We ran PBEsol+DMFT on a sheet of Ge1 Ni3 Te2 in P6_3/mmc, #194 (2L) and found that its largest persistent d-electron local moment in the paramagnet is 0.078 μB, its largest instantaneous d-shell magnetic moment is 0.991 μB and its quasiparticle mass renormalization is 1.248.

We ran PBEsol+DMFT on the neutral point defect Fe(In) in Fe1 In1 Mn2 N1 in P4/mmm, #123 (calculated in a cell of 30 atoms) and found that its largest persistent d-electron local moment in the paramagnet is 3.198 μB and its largest instantaneous d-shell magnetic moment is 3.443 μB.

When C1 N1 Nb2 in P6_3/mmc, #194 is calculated with PBEsol+DMFT, the largest persistent d-electron local moment in the paramagnet is 0.041 μB and the largest instantaneous d-shell magnetic moment is 1.641 μB.

We ran PBEsol+DMFT on As substituting for S in MnHgC4N4S4 in I-4 (1 in 8) and found that its largest persistent d-electron local moment in the paramagnet is 4.703 μB and its largest instantaneous d-shell magnetic moment is 4.736 μB.

When a neutral Ni vacancy (next to 11 Ni and 1 Sb) in Ni8Sb in I4/mmm (27-atom cell) is calculated with PBEsol+DMFT, the largest persistent d-electron local moment in the paramagnet is 0.310 μB and the largest instantaneous d-shell magnetic moment is 1.038 μB.

When the point defect Ir(Co) in Co2 Si2 Zr1 in I4/mmm, #139 (25% Ir substitution) is calculated with PBEsol+DMFT, the largest persistent d-electron local moment in the paramagnet is 0.177 μB and the largest instantaneous d-shell magnetic moment is 1.362 μB.

When Fe2CoGe in F-43m is calculated with PBEsol+DMFT, the largest persistent d-electron local moment in the paramagnet is 2.460 μB and the largest instantaneous d-shell magnetic moment is 2.684 μB.

We ran PBEsol+DMFT on a neutral W vacancy (site 3 of 3) in VW5N6 in P-6m2 (48-atom cell) and found that its largest persistent d-electron local moment in the paramagnet is 0.127 μB and its largest instantaneous d-shell magnetic moment is 1.721 μB.

When SrMg2Rh in R3m is calculated with PBEsol+DMFT, the largest persistent d-electron local moment in the paramagnet is 0.019 μB, the largest instantaneous d-shell magnetic moment is 0.848 μB and the quasiparticle mass renormalization is 1.021.

We ran PBEsol+DMFT on Au1 Fe1 Pd2 in P4/mmm, #123 and found that its largest persistent d-electron local moment in the paramagnet is 2.864 μB and its largest instantaneous d-shell magnetic moment is 2.994 μB.

When Ni3AuC in R-3m is calculated with PBEsol+DMFT, the largest persistent d-electron local moment in the paramagnet is 0.173 μB, the largest instantaneous d-shell magnetic moment is 1.056 μB and the quasiparticle mass renormalization is 1.497.

When Cl3 H4 K1 Mn1 O2 in P-1, #2 is calculated with PBEsol+DMFT, the largest persistent d-electron local moment in the paramagnet is 4.860 μB and the largest instantaneous d-shell magnetic moment is 4.873 μB.

When Ir1 Nb1 in Pnma, #62 is calculated with PBEsol+DMFT, the largest persistent d-electron local moment in the paramagnet is 0.090 μB, the largest instantaneous d-shell magnetic moment is 1.715 μB and the quasiparticle mass renormalization is 1.074.

When Al substituting for Zn in ZnBi2MnO6 in R3 (1 in 4) is calculated with PBEsol+DMFT, the largest persistent d-electron local moment in the paramagnet is 3.886 μB and the largest instantaneous d-shell magnetic moment is 3.973 μB.

We ran PBEsol+DMFT on Al16 Ga2 Ir3 Rh15 in C2/m, #12 (two widely spaced dopants) and found that its largest persistent d-electron local moment in the paramagnet is 0.051 μB and its largest instantaneous d-shell magnetic moment is 1.132 μB.

We ran PBEsol+DMFT on the (110) surface plane of Co2 Ga1 Ir1 in F-43m, #216 (4.1 Å thick layer) and found that its largest persistent d-electron local moment in the paramagnet is 1.744 μB, its largest instantaneous d-shell magnetic moment is 1.953 μB and its quasiparticle mass renormalization is 6.127.

When the neutral point defect H(i) in F6 In1 Mo1 Zn1 in P312, #149 (calculated in a cell of 27 atoms) is calculated with PBEsol+DMFT, the largest persistent d-electron local moment in the paramagnet is 2.874 μB and the largest instantaneous d-shell magnetic moment is 2.972 μB.

We ran PBEsol+DMFT on In2 Ta1 Ti1 in P4/mmm, #123 and found that its largest persistent d-electron local moment in the paramagnet is 0.426 μB, its largest instantaneous d-shell magnetic moment is 1.690 μB and its quasiparticle mass renormalization is 1.317.

We ran PBEsol+DMFT on the point defect Pd(Ca) in cubic calcium metasilicate perovskite (25% Pd substitution) and found that its largest persistent d-electron local moment in the paramagnet is 1.754 μB and its largest instantaneous d-shell magnetic moment is 1.812 μB.

When the neutral point defect Mg(Co) in Co1 Mg1 Ru1 V1 in F-43m, #216 (calculated in a cell of 32 atoms) is calculated with PBEsol+DMFT, the largest persistent d-electron local moment in the paramagnet is 0.135 μB and the largest instantaneous d-shell magnetic moment is 1.870 μB.

We ran PBEsol+DMFT on a (001) film of Fe2 Ir5 Ni2 (film thickness ~11 Å, plane indexed on the ordered lattice, Mn replacing the outermost Fe atoms) and found that its largest persistent d-electron local moment in the paramagnet is 3.680 μB and its largest instantaneous d-shell magnetic moment is 3.825 μB.

When a neutral Pd vacancy (6-fold site) in Ca2Pd3Sb2 in C2/m (28-atom cell) is calculated with PBEsol+DMFT, the largest persistent d-electron local moment in the paramagnet is 0.016 μB and the largest instantaneous d-shell magnetic moment is 0.619 μB.

We ran PBEsol+DMFT on a sheet of F8 Mg1 Ni3 in R-3m, #166 (2L) and found that its largest persistent d-electron local moment in the paramagnet is 1.933 μB and its largest instantaneous d-shell magnetic moment is 1.950 μB.

We ran PBEsol+DMFT on the (100) surface plane of N1 Ni1 Si1 Y1 in P4/nmm, #129 (3.6 Å thick layer) and found that its largest persistent d-electron local moment in the paramagnet is 0.053 μB, its largest instantaneous d-shell magnetic moment is 0.970 μB and its quasiparticle mass renormalization is 1.124.